Computed values

Formula; Space group; Case; Functional; Remark; Result
CaMgTaN3; P21/m; -; r2SCAN meta-GGA; -; hole mass (harmonic mean over directions) 0.821 m_e
NaAg3S2; Fd-3m, no. 227; neutral Ag antisite on the Na site (Ag(Na)), 24-atom host supercell; GW (G0W0@HSE06); -; "calculated widest gap near the Fermi level 1.205 eV; calculated gap between filled and empty levels 1.205 eV"
SnSi2; P2/m, no. 10; neutral Si vacancy defect (v(Si)) (site 1 of 4), 24-atom host supercell; MS-PBEl; -; calculated gap between filled and empty levels 0.000 eV
Ni10AlIn5; Immm, no. 71; -; r2SCAN meta-GGA; -; energy of formation -0.1 eV/atom
CsH6AsC2Se2; C2/c, no. 15; -; HSE06 hybrid DFT; -; "calculated widest gap near the Fermi level 3.454 eV; calculated gap between filled and empty levels 3.454 eV"
Ti6ZnBi; P-6m2; Sb substituting for Bi, 1 in 6; DFT (PBEsol); -; substitution energy -1.2 eV
(110) Ti2Rh surface; I4/mmm, no. 139; d_slab = 10.7 Å; DFT (PBEsol); -; surface energy 2.4 J/m2
YRhPtSi2; I-4m2, no. 119; neutral Si antisite on the Rh site (Si(Rh)), 25-atom simulation cell, with respect to the elemental phases; HSE06 hybrid DFT; doubtful: it includes the strain energy of another functional's geometry; defect formation energy 2.6 eV
(100) barium zinc oxysulfide surface; Pca21, no. 29; d_slab = 12.5 Å; WC; -; ionization energy 3.8 eV
(100) RbNa4I5 surface; C2/m, no. 12; d_slab = 13.4 Å; N12; doubtful: it includes the strain energy of another functional's geometry; surface energy 0.1 J/m2
SrScCuSeTe2; Cmcm, no. 63; neutral Cu antisite on the Se site (Cu(Se)), 36-atom simulation cell, with respect to the elemental phases; HSE06 hybrid DFT; doubtful: it includes the strain energy of another functional's geometry; defect formation energy 4.5 eV
(001) TiTa2Ge6 surface; C222, no. 21; d_slab = 20.2 Å; SOGGA; -; work function 4.3 eV
(010) Mg2B surface; C2/m, no. 12; d_slab = 9.4 Å; HSE12s; doubtful: it includes the strain energy of another functional's geometry; surface energy 1.3 J/m2
Ca2MgRh2; P4/mbm, no. 127; -; SevenNet-0 (machine-learned potential); -; lowest optical phonon at the zone centre (negative if imaginary) 37.22 cm⁻¹
(11-20) CoPt2Ni surface; R-3m, no. 166; d_slab = 4.0 Å; HISS; -; net moment 1.1 μB/atom
Heusler TiCu2In; Fm-3m, no. 225; -; MS1; -; density of states within about 0.4 eV of the Fermi level 0.440 states/eV per atom
Ag3ScAl2O6; C2/m, no. 12; -; PBEsol+D3(BJ); -; mean electron mass 0.52 m_e
(110) RbNa2Bi surface; Fm-3m, no. 225; d_slab = 8.5 Å; DFT (PBEsol); -; surface energy 0.4 J/m2
Hf2Zr2SnS10; C2/m, no. 12; -; DFT-LDA; -; mean electron mass 0.56 m_e
MoPt2Ag; P4/mmm, no. 123; neutral Ag vacancy defect (v(Ag)), 32-atom host supercell; DFT (PBEsol); -; density of states within about 0.4 eV of the Fermi level 0.616 states/eV per atom
In4AlP3As2; Cm, no. 8; As-site Ge (Ge(As)), 1/6 substitution; r2SCAN meta-GGA; -; "lattice constant a 7.219 Å; lattice constant b 20.89 Å; lattice constant c 4.150 Å; mean distance from the doped site to its 4 nearest neighbours 2.558 Å; change in volume per atom 0.164 %"
Ga5AlN3As3; P3m1, no. 156; -; r2SCAN meta-GGA; -; "lattice constant a 3.582 Å; lattice constant c 17.79 Å"
TaFe2Sn; Fm-3m, no. 225; -; DFT (PBEsol); not the ground state; "density of states within about 0.4 eV of the Fermi level 0.669 states/eV per atom; spin polarisation near the Fermi level 61.58 %; largest spin moment on one atom 0.627 μB"
(100) WMo3C4 surface; Pmn21, no. 31; d_slab = 7.2 Å; HISS; -; calculated band gap 0.0 eV